## POCl2F (space group Pnma)
r2SCAN+rVV10 results
net magnetic moment μ: 0.00 μB per atom

## Pb2Bi (space group Immm)
r2SCAN meta-GGA results
net magnetic moment μ: 0.00 μB per atom

## In2GaP3 (space group Imm2)
r2SCAN meta-GGA results
net magnetic moment μ: 0.00 μB per atom

## LiGaSiO4 (space group Imma)
r2SCAN meta-GGA results
net magnetic moment μ: 0.00 μB per atom

## cubic cesium germanium trichloride (space group Pm-3m)
r2SCAN meta-GGA results
net magnetic moment μ: 0.00 μB per atom

## KNa2Bi (space group Fm-3m)
r2SCAN+rVV10 results
net magnetic moment μ: 0.00 μB per atom

## perovskite-type rubidium niobate (space group Amm2)
r2SCAN meta-GGA results
net magnetic moment μ: 0.00 μB per atom

## CaLaNiFeO6 (space group Pc)
r2SCAN meta-GGA results
net magnetic moment μ: 0.50 μB per atom

## phosphorus oxyfluoride (POF3) (space group P-3m1)
r2SCAN+rVV10 results
net magnetic moment μ: 0.00 μB per atom

## RbNa2Bi (space group Fm-3m)
r2SCAN+rVV10 results
net magnetic moment μ: 0.00 μB per atom

## MgZn2O3 (space group R3m)
r2SCAN meta-GGA results
net magnetic moment μ: 0.00 μB per atom